monoclinic HfO2 [P21/c], C on O's site next to W on Hf's site, charge +1, spin 1/2, on the O site with 4 Hf at a mean 2.20 Å, about C1 symmetry, nucleus: O with 3 Hf at 2.15 to 2.27 Å, 1 W at 2.20 Å, 1 C at 2.44 Å and 1 O at 2.44 Å, 2.44 Å from the atom with the most spin; HSE06 (remark: this charge is never the stable one); smallest-magnitude principal value of the ¹⁷O hyperfine tensor -27.9 MHz; ¹⁷O principal hyperfine coupling constant (middle by magnitude) -28.7 MHz; oxygen-17 hyperfine interaction tensor eigenvalue farthest from zero -75.4 MHz; core correction A1c to the ¹⁷O Fermi-contact hyperfine coupling 12.5 MHz
α-Al2O3 [R-3c], Ca on Al's site, charge 0, spin 1/2, about C1 symmetry, nucleus: O with 3 Al at 1.86 to 1.96 Å, 1 O at 2.12 Å and 1 Ca at 2.15 Å, with the most spin; HSE06; smallest-magnitude principal value of the ¹⁷O hyperfine tensor 7.72 MHz; ¹⁷O principal hyperfine coupling constant (middle by magnitude) 8.26 MHz; oxygen-17 hyperfine interaction tensor eigenvalue farthest from zero -223 MHz; core correction A1c to the ¹⁷O Fermi-contact hyperfine coupling 64.2 MHz
rock-salt MgO, vacancy–gallium defect pair (VO–GaMg), charge 0, spin 1/2, about C4v symmetry, nucleus: O with 6 Mg at 2.10 to 2.11 Å, 4.51 Å from the atom with the most spin, mean of 4 alike; HSE06; smallest-magnitude principal value of the ¹⁷O hyperfine tensor -25.1 MHz; ¹⁷O principal hyperfine coupling constant (middle by magnitude) -25.3 MHz; oxygen-17 hyperfine interaction tensor eigenvalue farthest from zero -34.0 MHz; core correction A1c to the ¹⁷O Fermi-contact hyperfine coupling 1.87 MHz
monoclinic ZrO2 [No. 14], zirconium-site tungsten (WZr), charge +1, spin 1/2, about C1 symmetry, nucleus: O with 1 W at 1.91 Å and 2 Zr at 2.18 to 2.21 Å, 1.91 Å from the atom with the most spin; HSE06; smallest-magnitude principal value of the ¹⁷O hyperfine tensor 6.85 MHz; ¹⁷O principal hyperfine coupling constant (middle by magnitude) -9.45 MHz; oxygen-17 hyperfine interaction tensor eigenvalue farthest from zero 12.6 MHz; core correction A1c to the ¹⁷O Fermi-contact hyperfine coupling 1.04 MHz